At the transition-state theory on rev-vdW-DF2//r2SCAN+rVV10 level, MoCl5 adsorbed on a full inhibitor layer of trimethoxy(phenyl)silane (bound by SiPh(OMe)3 + H* → SiC8H11O2* + CH4O; 2.1 per nm²), less one molecule per cell, on amorphous SiO2 with 4.1 OH per nm² (1.45 nm² cell, gas at 10 Pa) (remark: not checked against measurements; one patch of a glass that a learned potential made; the reference layer relaxed to a lower form; the slab has a lower form; with estimated vibrations) shows a log10 of the equilibrium fractional coverage by the intact molecule at 400 °C, ignoring reactions of -6.2.
According to transition-state theory on optB88-vdW//r2SCAN+rVV10, MoCl5 adsorbed on a full inhibitor layer of trichloro(propyl)silane (bound by Si(nPr)Cl3 → SiC3H7* + 3 Cl*; 2.0 per nm²) on clean (110) surface of molybdenum (lateral cell area 1.54 nm², under 10 Pa of gas) (remark: not checked against measurements; the inhibitors move aside, over an unknown barrier; with estimated vibrations) has a log10 of the equilibrium fractional coverage by the intact molecule at 400 °C, ignoring reactions of -1.2.
According to transition-state theory on HSE06-D3(BJ)//r2SCAN+rVV10, RuO4 adsorbed on a full inhibitor layer of methanesulfonic acid (bound by MeSO3H + NH2* → CH3SO3* + NH3; 3.4 per nm²), less one molecule per cell, on a-Si3N4 with an areal density of 4.3 per nm² for NH2 and 4.3 per nm² for NH (lateral cell area 1.16 nm², under 10 Pa of gas) (remark: not checked against measurements; one patch of a glass that a learned potential made; the slab has a lower form; with estimated vibrations) has a log10 of the equilibrium fractional coverage by the intact molecule at 250 °C, ignoring reactions of -5.8.
According to transition-state theory on r2SCAN+rVV10, MoCl5 adsorbed on a full inhibitor layer of butylphosphonic acid (bound by BuPO3H2 → PC4H10O3* + ½ H2; 5.4 per nm²), less one molecule per cell, on clean (110) surface of tungsten (lateral cell area 1.48 nm², under 10 Pa of gas) (remark: not checked against measurements; the adsorbed precursor is ionized, so this holds only at about one per cell; the reference layer relaxed to a lower form; with estimated vibrations) has a log10 of the equilibrium fractional coverage by the intact molecule at 400 °C, ignoring reactions of 0.0.
According to transition-state theory on r2SCAN+rVV10, H2O adsorbed on a full inhibitor layer of butylamine (bound by BuNH2 → C4H10N* + ½ H2; 2.5 per nm²) on clean (0001) surface of ruthenium (lateral cell area 1.57 nm², under 10 Pa of gas) (remark: this method missed its lab check on layers' densities and losses) has a log10 of the equilibrium fractional coverage by the intact molecule at 250 °C, ignoring reactions of -4.8.
According to transition-state theory on r2SCAN+rVV10, tricarbonyl(trimethylenemethane)ruthenium adsorbed on a full inhibitor layer of butanethiol (bound by BuSH + OH* → C4H9S* + H2O; 5.6 per nm²), less one molecule per cell, on Cu2O(100) with 5.6 bridging OH/nm² (model of native copper oxide) (lateral cell area 1.43 nm², under 10 Pa of gas) (remark: not checked against measurements; with estimated vibrations) has a log10 of the equilibrium fractional coverage by the intact molecule at 250 °C, ignoring reactions of -9.2.
At the transition-state theory on r2SCAN+rVV10 level, (cyclopentadienyl)tris(dimethylamido)hafnium adsorbed on a full inhibitor layer of acetylacetone (enol) (bound by Hacac → C5H7O2* + ½ H2; 2.7 per nm²) on clean (111) surface of copper (lateral cell area 1.48 nm², under 10 Pa of gas) (remark: not checked against measurements; the inhibitors move aside, over an unknown barrier; with estimated vibrations) shows a log10 of the equilibrium fractional coverage by the intact molecule at 250 °C, ignoring reactions of -9.3.
According to transition-state theory on HSE06-D3(BJ)//r2SCAN+rVV10, Mo(CO)6 adsorbed on a full inhibitor layer of acetylacetone (enol) (bound by Hacac + OH* → C5H7O2* + H2O; 3.6 per nm²) on amorphous Al2O3 with 7.2×10¹⁴ OH/cm² (lateral cell area 1.11 nm², under 10 Pa of gas) (remark: not checked against measurements; one patch of a glass that a learned potential made; the slab has a lower form; with estimated vibrations) has a log10 of the equilibrium fractional coverage by the intact molecule at 250 °C, ignoring reactions of -8.5.